pristine W(100), one impact of a neutral 8 eV He atom, normal impact, in-plane distance from the aim point 0.70 Å for outermost-layer W and 1.64 Å for W at depth 1.5 Å, sample at 0 K, depths referenced to the topmost host atom, negative outward | r2SCAN molecular dynamics (remark: one trajectory, not a mean) | distance from the projectile to its nearest atom (at 0.7 fs) 3.49 Å | distance from the projectile to its nearest atom (at 4 fs) 2.86 Å | distance from the projectile to its nearest atom (at 7.3 fs) 2.23 Å | distance from the projectile to its nearest atom (at 10.7 fs) 1.63 Å | distance from the projectile to its nearest atom (at 13.8 fs) 1.29 Å | distance from the projectile to its nearest atom (at 15.9 fs) 1.40 Å
pristine Pt(111), one impact of a neutral 14.3 eV Xe atom, target at 0 K, bombarded at 45° to the normal, line of incidence 1.71 and 0.47 Å from two Pt atoms in the top surface plane, depth zero at the highest host atom, negative on the vacuum side | r2SCAN molecular dynamics (remark: one trajectory, not a mean) | distance from the projectile to its nearest atom (at 90.2 fs) 2.16 Å | distance from the projectile to its nearest atom (at 108.3 fs) 2.14 Å | distance from the projectile to its nearest atom (at 116.3 fs) 2.10 Å | distance from the projectile to its nearest atom (at 129.1 fs) 2.29 Å | distance from the projectile to its nearest atom (at 168.3 fs) 3.42 Å | distance from the projectile to its nearest atom (at 206.7 fs) 4.13 Å
p(2×2) asymmetric-dimer model of clean Si(100), one impact of a neutral 5 eV F atom, normal impact, in-plane distance from the aim point 1.79 Å for outermost-layer Si and 0.84 Å for Si at depth 1.4 Å, sample at 0 K, depths referenced to the topmost host atom, negative outward | r2SCAN molecular dynamics (remark: one trajectory, not a mean) | distance from the projectile to its nearest atom (at 39.1 fs) 1.59 Å | distance from the projectile to its nearest atom (at 48.7 fs) 1.68 Å | distance from the projectile to its nearest atom (at 71.9 fs) 1.62 Å | distance from the projectile to its nearest atom (at 105.4 fs) 2.30 Å | distance from the projectile to its nearest atom (at 171.1 fs) 2.02 Å | distance from the projectile to its nearest atom (at 243.1 fs) 2.13 Å
(0001) graphite surface, one impact of a neutral 14 eV Ar atom, target at 0 K, bombarded at 60° to the normal, line of incidence 1.74 and 1.03 Å from two C atoms in the top surface plane, depth zero at the highest host atom, negative on the vacuum side | r2SCAN molecular dynamics (remark: one trajectory, not a mean) | distance from the projectile to its nearest atom (at 43.7 fs) 2.24 Å | distance from the projectile to its nearest atom (at 51.1 fs) 2.22 Å | distance from the projectile to its nearest atom (at 70.3 fs) 2.67 Å | distance from the projectile to its nearest atom (at 89.6 fs) 2.87 Å | distance from the projectile to its nearest atom (at 108.9 fs) 3.29 Å | distance from the projectile to its nearest atom (at 128.1 fs) 3.70 Å
clean monoclinic HfO2(-111) surface, one impact of a neutral 15 eV Ar atom, incident along the normal, aimed at a point 0.1 Å from the highest Hf atom, on a line that passes 1.69 Å from O at the top and 0.10 Å from Hf 0.9 Å below the top, slab at 0 K, depths below the host's highest atom, negative above it | r2SCAN molecular dynamics (remark: one trajectory, not a mean) | distance from the projectile to its nearest atom (at 51.3 fs) 2.48 Å | distance from the projectile to its nearest atom (at 62.6 fs) 2.93 Å | distance from the projectile to its nearest atom (at 73.5 fs) 3.55 Å
pristine Cu(111), one impact of a neutral 25 eV Ar atom, target at 0 K, bombarded at normal incidence, line of incidence 0.71 and 1.90 Å from two Cu atoms in the top surface plane, depth zero at the highest host atom, negative on the vacuum side | r2SCAN molecular dynamics (remark: one trajectory, not a mean) | distance from the projectile to its nearest atom (at 38 fs) 1.88 Å | distance from the projectile to its nearest atom (at 52.6 fs) 2.00 Å | distance from the projectile to its nearest atom (at 67.2 fs) 2.53 Å | distance from the projectile to its nearest atom (at 80.5 fs) 3.03 Å | distance from the projectile to its nearest atom (at 106.3 fs) 3.74 Å | distance from the projectile to its nearest atom (at 119.2 fs) 4.20 Å